Calculated properties

[HSE06 hybrid DFT] tetragonal bismuth(III) oxybromide: computed E_g (direct) = 3.417 eV; vs experiment: smallest direct gap 3.0 eV (293 K, optical absorption)
[DSH] K₂ThSnS₄ (P2/m, #10): computed E_g (direct) = 2.622 eV
[N12] SiN2 (Pa-3), +2% uniaxial strain along [111], other dimensions held: computed E_g (direct) = 5.766 eV
[r2SCAN meta-GGA] wurtzite CdSe (P63mc): computed E_g (direct) = 1.105 eV; vs experiment: band gap 1.7 eV (hexagonal)